Simulation summary

Compound	Theory	Direction-averaged optical dielectric constant	measured
w-boron nitride	PBE+D3(BJ)	4.545	BN (cubic, F-43m): electronic permittivity 4.5 (300 K)